Formula & Symmetry & Functional & Result \\
\hline
In6AsPS4 & C2/m & r²SCAN+SOC & electronic density of states near the Fermi level (within about 0.4 eV) 0.272 states/eV per atom \\
Zr2MoIn & P4/mmm & DFT-PBEsol & orientation-averaged ρλ product 14.23 10⁻¹⁶ Ω m²; product of resistivity and electron mean free path in the ab plane 12.85 10⁻¹⁶ Ω m²; out-of-plane (c-axis) ρλ product 18.14 10⁻¹⁶ Ω m²; Poisson's ratio ν_H in the Hill approximation 0.335; v_L (polycrystal) 4.798 km/s; polycrystalline transverse sound velocity 2.391 km/s \\